Computed values

amorphous In-Zn mixed oxide with a molar In-to-Zn ratio of 5:1, In atom (bonded to 6 O; 2.65 Å from the defect) at interstitial H (charge -1; as a hydroxyl; nearest metals In at 2.6 Å, In at 3.0 Å, In at 3.0 Å, In at 3.3 Å and In at 3.3 Å) by HSE06 on r²SCAN geometries (remark: such values missed their lab check, which had only other elements; a learned potential made the glass; the structure isn't a minimum in HSE06; it may ionize in a larger cell; metals trap two of the electrons, and in HSE06 such forms are almost never as stable as charge +1; includes a lasting rearrangement of the glass) => quadrupole coupling C_Q of ¹¹⁵In 89 MHz
amorphous In-Zn oxide (In:Zn = 2:1), In atom (bonded to 6 O; 2.99 Å from the defect) at interstitial H (charge +1; as a hydroxyl; nearest metals In at 2.6 Å, In at 2.7 Å, In at 2.8 Å, In at 2.9 Å and In at 3.0 Å) by HSE06 on r²SCAN geometries (remark: such values missed their lab check, which had only other elements; a learned potential made the glass) => quadrupole coupling C_Q of ¹¹⁵In 209 MHz
amorphous In-Ga mixed oxide with a molar In-to-Ga ratio of 2:1, In atom (bonded to 6 O; 2.82 Å from the defect) at interstitial H (charge -1; as a hydroxyl; nearest metals Ga at 2.6 Å, In at 2.7 Å, In at 2.7 Å, In at 2.8 Å and Ga at 3.0 Å) by LAK on r²SCAN geometries (remark: such values missed their lab check, which had only other elements; a learned potential made the glass; it may ionize in a larger cell; metals trap two of the electrons, and in HSE06 such forms are almost never as stable as charge +1) => quadrupole coupling C_Q of ¹¹⁵In 139 MHz
amorphous In2O3, In atom (bonded to 5 O at 2.07 to 2.20 Å) (the lower in coupling of 2 such), defect-free, quenched sample 6 by r²SCAN (remark: such values missed their lab check, which had only other elements; a learned potential made the glass) => quadrupole coupling C_Q of ¹¹⁵In -222 MHz, field-gradient asymmetry η 0.83
a-In–Ga–Zn–O with cation ratio In:Ga:Zn = 3:1:1, In atom (bonded to 5 O; 3.76 Å from the defect) at an O vacancy holding one H (charge +1; as H on metal; the missing O was bonded to 2 In, 1 Ga and 1 Zn; nearest metals Ga at 1.7 Å, In at 2.2 Å, In at 2.3 Å, Zn at 2.7 Å and Ga at 3.2 Å) by LAK on r²SCAN geometries (remark: such values missed their lab check, which had only other elements; a learned potential made the glass; includes a lasting rearrangement of the glass) => quadrupole coupling C_Q of ¹¹⁵In 303 MHz
amorphous In-Ga oxide (In:Ga = 1:1), In atom (neighbours O at 2.01, 2.07, 2.13, 2.15 and 2.30 Å; nearest metal Ga at 3.03 Å; 2.38 Å from the defect) at an O vacancy (charge +2; the missing O was bonded to 3 In and 1 Ga; nearest metals In at 2.4 Å, In at 2.5 Å, Ga at 2.7 Å, In at 2.7 Å and Ga at 3.2 Å) by LAK on r²SCAN geometries (remark: such values missed their lab check, which had only other elements; a learned potential made the glass; the structure isn't a minimum in HSE06) => quadrupole coupling C_Q of ¹¹⁵In -311 MHz, field-gradient asymmetry η 0.85
amorphous In-Ga mixed oxide with a molar In-to-Ga ratio of 3:1, In atom (bonded to 6 O; 3.48 Å from the defect) at an O vacancy holding one H (charge -1; as H on metal; the missing O was bonded to 2 In and 2 Ga; nearest metals Ga at 1.8 Å, In at 2.3 Å, In at 2.6 Å, Ga at 3.4 Å and Ga at 3.5 Å) by LAK on r²SCAN geometries (remark: such values missed their lab check, which had only other elements; a learned potential made the glass; the structure isn't a minimum in HSE06; it may ionize in a larger cell; metals trap two of the electrons, and in HSE06 such forms are almost never as stable as charge +1; includes a lasting rearrangement of the glass) => quadrupole coupling C_Q of ¹¹⁵In 68 MHz